First-principles data

| Formula | Case | Method | Remark | Result |
|---|---|---|---|---|
| formation of AlBr2* and N(CH3)2* from Al(N(CH3)2)Br2* on the Al-terminated γ-TiAl(110) slab | - | optB88-vdW//rev-vdW-DF2 | this method puts whole depositions too far uphill | reaction energy relative to isolated adsorbed species, without coadsorbate interactions 0.35 eV |
| clean W(110) | reaction Ru(C6H6)(chd) → C12H13Ru* + H* (by C-H scission; Ru(C6H6)(chd) = (benzene)(1,3-cyclohexadiene)ruthenium), 1.13 nm² cell | RPBE//r2SCAN+rVV10 | not checked against measurements | reaction energy from the separated reactants to the adsorbed products, with the surface annealed -2.19 eV |
| adsorbate-free m-ZrO2(-111) | etch step (*F)3(*O)2(*OH)ZrF → the surface without it + ZrF4(g) (ZrF4 leaving; once the site has reacted with 4 HF), 1.33 nm² cell | r2SCAN+rVV10 | not checked against measurements; other bonds change too | ΔE to separated products, best site found 3.70 eV |
| amorphous Al2O3 with 7.2 OH per nm² | reaction [C4H10O3Si]H* + MoO2Cl2 → [C4H10O3Si]MoO2Cl* + HCl at a full inhibitor layer of butyltrihydroxysilane (bound by Si(nBu)(OH)3 + OH* → SiC4H11O3* + H2O; 3.6 per nm²), 1.11 nm² cell | rev-vdW-DF2//r2SCAN+rVV10 | not checked against measurements; one patch of a glass that a learned potential made; the slab has a lower form | reaction energy from the separated reactants to the separated products 0.06 eV |
| the reaction RuOF4* + Si(CH3)3* → RuOF3* + SiF(CH3)3* on Ru(0001) | - | r2SCAN+rVV10//rev-vdW-DF2 | this method puts whole depositions too far uphill | reaction energy relative to isolated adsorbed species, without coadsorbate interactions -0.52 eV |
| the reaction Mo(OH)* → Mo* + OH* on Si-terminated Mo3Si(110) | - | rev-vdW-DF2 | this method puts whole depositions too far uphill | reaction energy relative to isolated adsorbed species, without coadsorbate interactions 0.55 eV |
| CH2CH_ads → CH2C_ads + H_ads on silicon-terminated Mo5Si3(110) | - | RPBE//rev-vdW-DF2 | not checked against measurements | reaction energy relative to isolated adsorbed species, without coadsorbate interactions -0.23 eV |
| reaction Ni(CH2CHCH2)(Cp)* → Ni(CH2CHCH)(Cp)* + H* on Si-terminated NiSi2(111) | - | r2SCAN+rVV10//rev-vdW-DF2 | this method puts whole depositions too far uphill | reaction energy relative to isolated adsorbed species, without coadsorbate interactions -0.58 eV |